Computed values

Task: estimate the RPA@r2SCAN result for intermetallic W4Al3 (I4/mmm, #139).
Answer: formation energy -0.05 eV per atom

Q: What does PBEsol+DMFT give for MnNi6Cu (P4/mmm)?
A: The largest paramagnetic-state d-shell local moment at long times is 3.403 Bohr magnetons and the highest instantaneous on-site magnetic moment of the d electrons is 3.595 Bohr magnetons.

Q: What does MACE-MPA-0 (machine-learned potential) give for silver nickel aluminum telluride (AgNi2AlTe4) (I-42m, #121)?
A: The lowest optical-branch frequency at the BZ center (negative for an imaginary mode) is 52.79 cm⁻¹.

Task: estimate the DFT (r2SCAN) result for zinc lanthanum bismuth oxide (Zn2LaBiO6) (R-3, #148) (+3.6% [11-20]/[1-100] shear strain).
Answer: E_strained − E_unstrained 3.353 meV per atom and tangential stress 2.076 GPa